First-principles data

crystal; symmetry; functional; result
Ca3ZnO; Pm-3m; r2SCAN meta-GGA; "density 3.02 g/cm³; energy above competing phases 55 meV/atom; cohesive energy 3.45 eV/atom; states at Fermi level 0.52 per eV per atom"
Au2SnMoS6; P1; r2SCAN+rVV10; volume 22 Å³/atom
MgSb2SiTe6; P-3; r2SCAN+rVV10; energy of formation -0.3 eV/atom
ZrTaN3; P1; r2SCAN meta-GGA; calculated least direct gap 2.30 eV